Computed values

Within PBE, KHf2N3 in I4/mmm, No. 139 is found to have a ρ_calc of 7.79 g/cm3, an energy relative to the most stable decomposition products of -102 meV per atom and an atomization energy per atom of 6.26 eV/atom.
K2In7 in P-3m1, No. 164 was studied in r2SCAN, where its ρ_calc equals 5.48 g/cm3, its energy relative to the most stable decomposition products equals 50 meV per atom, its atomization energy per atom equals 2.26 eV/atom and its DOS at the Fermi level equals 0.46 per eV per atom.
Within r2SCAN+rVV10, Ti2Mo3Si3 in I4/m, No. 87 is found to have a ρ_calc of 6.74 g/cm3, an energy relative to the most stable decomposition products of -19 meV per atom, an atomization energy per atom of 5.93 eV/atom and a DOS at the Fermi level of 0.63 per eV per atom.
Ba2Ga2H9F in R3 was studied in PBE, where its ρ_calc equals 3.82 g/cm3, its energy relative to the most stable decomposition products equals 63 meV per atom and its atomization energy per atom equals 2.76 eV/atom.